Simulation summary

Crystal  Space group  System  Theory  Remark  Result
GdLuO4  Cm, no. 8  temperature: 300  Boltzmann equation in r2SCAN  without scattering by spins  mean lattice thermal conductivity in r2SCAN at 300 K 14.8 W/(m K); lattice thermal conductivity in its worst direction at 300 K by the Boltzmann equation in r2SCAN 12.98 W/(m K); ratio of the best direction's lattice thermal conductivity to the worst's at 300 K by the Boltzmann equation in r2SCAN 1.23
Hf2Nb9Tc intermetallic  C2/m, no. 12  (11-6) surface plane  r²SCAN  -  surface energy 2.21 J/m²
MgCdZn2Si3As6S  P1  -  r2SCANh  -  energy of formation -0.43 eV per atom
cesium praseodymium sulfide CsPrS2  R-3m, no. 166  -  r2SCAN+rVV10  -  volume 31.4 Å³ per atom
mercury vanadium oxide HgV2O6  Cmce, no. 64  -  DD-RSH-CAM with spin-orbit coupling  -  calculated band gap 4.88 eV
AgLaOTe  P4/nmm, no. 129  -  MPB, on r2SCAN with the gap of HSE06  -  least pitch of two waveguides at 633 nm 560 nm
AsBeSSc  P3m1, no. 156  -  r2SCAN+rVV10  -  energy of formation -1.30 eV per atom
Be4Ge3O10  Pmn2_1, no. 31  -  r²SCAN  -  density 4.95 g/cm³; energy above competing phases 78 meV/atom; cohesive energy 5.55 eV/atom
LiPrTe  I4/mmm  -  r2SCAN+rVV10  -  bulk modulus 48 GPa
manganese iron hydride Mn5Fe2H13  P-1, no. 2  -  r²SCAN  -  net moment 0.00 μB per atom
magnesium molybdenum rhenium oxide Mg2MoRe2O12  Pbcn, no. 60  treated as non-magnetic  r²SCAN  -  density 4.07 g/cm³; cohesive energy 5.62 eV/atom
chromium molybdenum nitride CrMoN4  Pmmn, no. 59  -  r²SCAN  -  volume 8.6 Å³ per atom